Computed values

Formula & Symmetry & Case & Functional & Volume [Å³/atom] \\
\hline
NaLiSn4Cl10 & I422 & at 6 GPa & DFT (PBEsol) & 21 \\
PdCu2Al3 & P4/mmm & -1.6% biaxial strain in the (001) plane & r2SCAN meta-GGA & 13 \\